{"formula": "Au4 Ge1 Sb2 Sn1", "sg": "No. 74", "case": "62% unlike-species pairs, Imma ordering", "xc": "vdW-DF-C09", "remark": "doubtful: it includes the strain energy of another functional's geometry", "E_f [eV atom⁻¹]": 0.09}
{"formula": "Ge1 Pb4 Se2 Te3", "sg": "No. 107", "xc": "PBEsol", "E_f [eV atom⁻¹]": -0.34}
{"formula": "In1 Mg2 Pt2 Zn1", "sg": "No. 115", "xc": "WC", "remark": "doubtful: it includes the strain energy of another functional's geometry", "E_f [eV atom⁻¹]": -0.45}
{"formula": "Ta2 W8 Zr1", "sg": "No. 12", "xc": "SOGGA11", "remark": "doubtful: it includes the strain energy of another functional's geometry", "E_f [eV atom⁻¹]": -0.02}
{"formula": "S1 Se2 Te1 Zn4", "sg": "No. 115", "xc": "PBEsol", "E_f [eV atom⁻¹]": -0.61}
{"formula": "PtPd8", "sg": "I4/mmm", "xc": "PET-OMAD-S (machine-learned potential)", "E_f [eV atom⁻¹]": -0.01}
{"formula": "Mg1 O4 Y2", "sg": "No. 64", "xc": "MACE-MPA-0 (machine-learned potential)", "E_f [eV atom⁻¹]": -3.30}
{"formula": "SrZnO2", "sg": "Cmcm", "xc": "RPA@r2SCAN", "E_f [eV atom⁻¹]": -2.38}
{"formula": "Pt3Si", "sg": "Pm-3m", "xc": "HSE06", "E_f [eV atom⁻¹]": -0.45, "experimental value": "Pt3Si (phase not stated): formation enthalpy -211 kJ/mol (298 K)"}
{"formula": "As1 Sc4 Te4", "sg": "No. 87", "xc": "PBEsol", "E_f [eV atom⁻¹]": -1.21}
{"formula": "Zr2RuGe2", "sg": "P4/mbm", "xc": "r2SCAN+SOC", "E_f [eV atom⁻¹]": -0.82}
{"formula": "Mo1 S8 Ti2 Zr1", "sg": "No. 10", "xc": "mBEEF", "remark": "doubtful: it includes the strain energy of another functional's geometry", "E_f [eV atom⁻¹]": -1.21}